Formula; Symmetry; Case; Method; Electron-phonon resistivity at 300 K [uOhm cm]
WNb2C3; Amm2, orthorhombic; constrained to the WMo2C3 lattice; PBEsol; 28.5